compound, case, method, remark, density of states within about 0.2 eV of the Fermi level [states/eV per atom], spin polarisation near the Fermi level [%], largest spin moment on one atom [μB]
ScVSi4, "(110) surface slab, film thickness ~8 Å, plane indexed on the ordered lattice, La replacing the outermost Sc atoms", PBEsol, "doubtful: the cells may differ in a second way, such as a distortion that only some of them made, so their differences needn't come from the stated change", 0.642, 2.74, 0.817